Simulation summary

Q: What does rev-vdW-DF2 give for CH₃O adlayer on Al-terminated D0_23 ZrAl₃(110) (lateral cell area: 1.47 nm²) (remark: not checked against measurements; the surface itself rearranges; at best metastable in rev-vdW-DF2; may be far too high, as forms that rebuild the surface were set aside)?
A: The average formation energy ΔE_form per adsorbed species at 12.2 adsorbates/nm², with gaseous CH₄, H₂O and H₂ as references is 0.03 eV and the average formation energy ΔE_form per adsorbed species at 16.3 adsorbates/nm², with gaseous CH₄, H₂O and H₂ as references is 0.98 eV.

Task: estimate the optB88-vdW//rev-vdW-DF2 result for an adlayer of CH3O on Al/Cu-terminated η2-CuAl(001) (axes b < c < a) (1.23 nm² cell) (remark: not checked against measurements; the surface itself rearranges; may be far too high, as forms that rebuild the surface were set aside).
Answer: average formation energy ΔE_form per adsorbed species at 8.9 adsorbates/nm², with gaseous CH₄, H₂O and H₂ as references -0.31 eV and average formation energy ΔE_form per adsorbed species at 9.7 adsorbates/nm², with gaseous CH₄, H₂O and H₂ as references -0.15 eV

Task: estimate the r²SCAN+rVV10//rev-vdW-DF2 result for N-covered Ir(100) surface (atomic N adlayer) (lateral cell area: 1.19 nm²) (remark: lies above a mixture of thinner and denser layers in rev-vdW-DF2).
Answer: E_f per adsorbate at 3.4 nm⁻² (average, referenced to N₂(g)) -0.26 eV

Task: estimate the r²SCAN+rVV10//rev-vdW-DF2 result for layer of Ni adatoms on the Al-terminated (101̄1) surface of Ni₂Al₃ (lateral cell area: 1.21 nm²) (remark: not checked against measurements; lies above a mixture of thinner and denser layers in rev-vdW-DF2; may include the slab's own magnetism).
Answer: E_f per adsorbate at 14.9 nm⁻² (average, referenced to bulk Ni) 0.05 eV and E_f per adsorbate at 16.5 nm⁻² (average, referenced to bulk Ni) 0.06 eV

Q: What does r²SCAN+rVV10//rev-vdW-DF2 give for θ-CuAl₂(101) (Al/Cu termination) with a CH₃C adlayer (lateral cell area: 1.41 nm²) (remark: not checked against measurements; the surface itself rearranges; at best metastable in rev-vdW-DF2)?
A: The integral formation energy per adsorbate at 7.1 nm⁻², CH₄(g)/H₂(g) references is 2.58 eV.